According to r²SCAN, an O atom (bonded to 2 In and 1 Ga; 3.20 Å from the defect) at an O vacancy holding one H (charge +1; as H on metal; the missing O was bonded to 3 In; nearest metals In at 2.0 Å, In at 2.2 Å, In at 2.3 Å, Ga at 3.2 Å and Zn at 3.6 Å) in amorphous InGaZnO4 of low density (4.75 g/cm³) (remark: such values missed their lab check; a learned potential made the glass) has a ¹⁷O quadrupolar coupling constant C_Q of 4.63 MHz and a quadrupole asymmetry parameter η of 0.66.